According to HSE06, defect complex of an oxygen vacancy and an added nitrogen atom near the a-SiO$_2$/a-InGaZnO$_4$ heterointerface (2.2 angstroms inside the InGaZnO$_4$ (amorphous) from interface 1) (remark: one site in one model; the glass itself may hold the carrier; the passivant doesn't stay bonded at the defect; includes a wider rearrangement of the stack; an unsure charge correction; this method missed its lab check) has an E$_t$ − E$_v$ (+5/+2), a-InGaZnO$_4$ of 1.72 eV.

According to rev-vdW-DF2, the band of the antisymmetric C-H stretch of CH3 bonded to Pt (6 modes per cell) at the reacting site after the step Pt(MeCp)Me3 → C9H15Pt* + H* (Pt(MeCp)Me3 dissociates at a C-H bond of the ring's methyl) on clean Ru(0001) (A$_{cell}$ = 1.0 nm²) (remark: such values missed their lab check in r2SCAN+rVV10; the product may have lower forms) has an intensity-weighted harmonic frequency ΣI_iω_i/ΣI_i of 3039 cm-1.

At the r²SCAN level, a metal with a share of the trapped electrons at an O vacancy (charge 0) in amorphous indium-zinc oxide (2:1 In:Zn) (remark: such values missed their lab check, which had only other elements; a learned potential made the glass; some sites may ionize in a larger cell; some sites aren't minima in HSE06; some sites include a lasting rearrangement of the glass) shows an average absolute ¹¹⁵In quadrupole coupling constant C_Q over 34 sites occupied by In of 216 MHz, a smallest ¹¹⁵In NMR quadrupolar coupling magnitude C_Q among 34 sites where the atom in question is indium of 98 MHz, a largest absolute ¹¹⁵In quadrupole coupling constant C_Q among 34 sites where the atom is In of 429 MHz, a ¹¹⁵In C_Q magnitude std. dev. (1σ, 34 In sites) of 77 MHz, an unsigned ¹¹⁵In QCC (C_Q), avg. of the 9 sites with In–O CN of 3 of 249 MHz and an unsigned ¹¹⁵In QCC (C_Q), avg. of the 22 sites with In–O CN of 4 of 214 MHz.

According to G0W0@ωB97X-D3(BJ)//ωB97X-D3(BJ), gaseous TiCl3(NCO) (name: trichloro(isocyanato)titanium) (remark: not checked against measurements) has a BE of occupied level 13 (levels counted from the highest, degeneracies grouped) of 34.7 eV.

According to LAK on r2SCAN geometries, a Zn atom (bonded to 4 O; 2.39 Å from the defect) at an O vacancy holding one H (charge +1; as H on metal; the missing O was bonded to 1 Ga and 3 Zn; nearest metals Ga at 1.7 Å, Zn at 2.0 Å, Zn at 2.3 Å, Zn at 2.4 Å and Zn at 3.4 Å) in amorphous Ga-Zn oxide (Ga:Zn = 1:5) (remark: such values missed their lab check; a learned potential made the glass) has a ⁶⁷Zn C_Q of 30.6 MHz.

At the LAK on r2SCAN geometries level, an O atom (bonded to 4 In at 2.14 to 2.20 Å) in In$_2$O$_3$ with an amorphous structure (quenched, defect-free, sample ID 7) (remark: such values missed their lab check; a learned potential made the glass) shows a ¹⁷O quadrupole coupling C_Q (eQV_zz/h) of 2.47 MHz.

According to LAK on r2SCAN geometries, an O atom (bonded to 4 In; 3.10 Å from the defect) at an O vacancy holding one H (charge -1; as H on metal; the missing O was bonded to 3 In and 1 Ga; nearest metals Ga at 1.6 Å, In at 1.8 Å, In at 2.3 Å, In at 2.7 Å and In at 3.4 Å) in amorphous mixed oxide of indium, gallium and zinc in the atomic proportions 3:1:1 (remark: such values missed their lab check; a learned potential made the glass; metals trap two of the electrons, and in HSE06 such forms are almost never as stable as charge +1) has a ¹⁷O quadrupole coupling C_Q (eQV_zz/h) of 1.88 MHz.

At the HSE06 level, Ga on Al's site next to N on O's site in θ-Al2O3 in C2/m (in its lowest form at each charge) (remark: the supercell may bias an open shell's anisotropy; not checked against measurements) shows a (+1/0) charge transition level above the VBM at -1.5% hydrostatic volume change of 1.318 eV, a (+1/0) charge transition level above the VBM at +1.5% hydrostatic volume change of 1.365 eV, an ε(+1/0) − E$_{VBM}$ at -2% biaxial (001) strain of 1.034 eV, an ε(+1/0) − E$_{VBM}$ at +2% biaxial (001) strain of 1.606 eV, an ε(+1/0) − E$_{VBM}$ under [100] uniaxial stress at -1% strain of 1.236 eV and an ε(+1/0) − E$_{VBM}$ under [100] uniaxial stress at +1% strain of 1.443 eV.

According to rev-vdW-DF2 on r2SCAN+rVV10 geometries, the reaction Si-CH3 + CH3OH → Si-OCH3 + CH4 of one molecule with one Si-CH3 bond in porous OSG (SiCOH) network of composition Si$_{27}$C$_{18}$O$_{45}$H$_{54}$ with three Si atoms for every two methyl groups (site selected as typical, Si–C distance 1.83 Å, first shell of 3 O and 1 C for the attacked Si, 3 H and 1 Si for the leaving C, Si–C–neighbor angles 110°, 110°, 112°) (remark: the same calculation in r2SCAN+rVV10 missed its lab check on reaction energies; the glass is a bond-switching model) has a reaction energy ΔE (from the isolated molecule and bare glass, byproduct released as gas, negative if favorable) of -1.10 eV.

According to r2SCAN+rVV10, NF$_3$ adsorbed on a freestanding MoS$_2$ monolayer with one S vacancy per 16 top-layer S sites (non-dissociative adsorption, θ = 0.72 nm⁻²) (remark: at best metastable, as a reacted form is lower in r2SCAN+rVV10) has a shortest nonbonded distance from F of the adsorbed species to S of the substrate surface of 3.32 Å and a largest-magnitude change in F-N bond length on adsorption (signed) of 0.002 Å.

According to rev-vdW-DF2, the loss of one H atom from adsorbed N(CH$_3$)$_2$ to the Si/Ti-terminated Ti$_5$Si$_3$(0001) surface, leaving CH$_3$NCH$_2$* and H* (remark: not checked against measurements; the program warned about an electronic state) has a ΔE$_{rxn}$ (species adsorbed separately) of -1.29 eV.

According to r2SCAN+rVV10, Y/Ta co-substituted Pca2₁ Hf$_{0.5}$Zr$_{0.5}$O$_2$ (Y on 6.25% of cation sites, Ta on 6.25% of cation sites) (film orientation (001), biaxial strain 0%, one Hf$_{14}$Zr$_{14}$Y$_2$Ta$_2$O$_{64}$ SQS, switching path: uniform, via tetragonal) (remark: not checked against measurements) has a ferroelectric switching barrier of 55.6 meV per formula unit, a reaction energy of polarization switching, E$_{final}$ − E$_{initial}$, without dopant rearrangement of -4.3 meV per formula unit and a ferroelectric polarization P$_s$ along c, half of the total reversal 2P_s of 52.9 μC/cm2.